First-principles data

According to rev-vdW-DF2, the band of the bend of OH bonded to Si (mixed with the Si-O stretch of OH bonded to Si; motion of the slab's own bonds; the 4th highest in wavenumber of 4 such; one mode per cell) at the reacting site before the step O-H* + Hf(NEtMe)4 → O-Hf(NEtMe)3* + HNEtMe on amorphous SiO2 with a surface OH density of 4.1 nm⁻² (1.5 nm² cell) (remark: not checked against measurements; one small patch, and a learned potential made the glass; less sure, as it couples to atoms that were held) has an infrared intensity (per cell, field normal to the surface) of 15 km/mol.
According to rev-vdW-DF2, the band of the Ge-Si stretch of SiH2 bonded to Ge and Si (mixed with the rock of SiH2 bonded to Ge and Si; rock of SiH3 bonded to Si; 2 modes per cell) at the reacting site after the step Si2H6(g) → Si2H5* + H* (at neighbouring atoms of two dimers in one row (bare Si and bare Ge)) on clean Si(001)-2×1 (2.4 nm² cell) (remark: not checked against measurements; the product may have lower forms) has an infrared intensity (per cell, field normal to the surface) of 0.3 km/mol.
According to PBEsol, the band of the N-C stretch of CH3 bonded to N (the 3rd highest in wavenumber of 3 such; 2 modes per cell) at the reacting site after the step N-H* + Hf(NEtMe)4 → N-Hf(NEtMe)3* + HNEtMe on β-Si3N4(0001) functionalized with NH2 at 6.0/nm² and NH at 6.0/nm² (1.5 nm² cell) (remark: not checked against measurements; the product may have lower forms) has an infrared intensity (per cell, field normal to the surface) of 6.2 km/mol.